Computed values

r2SCAN run on ordered Ga₀.₄In₀.₆P₀.₄Sb₀.₆ in Cm finished: calculated Eg = 0.00 eV
r²SCAN+SOC run on ordered LiBa₀.₅Ca₀.₅P in P-3m1, (11-20) slab, slab thickness = 11.0 Å finished: calculated Eg = 1.44 eV